Compound	Space group	Theory	E_f [eV per atom]
Mn2Cr3MoO8	R-3m	r2SCAN+U	-2.2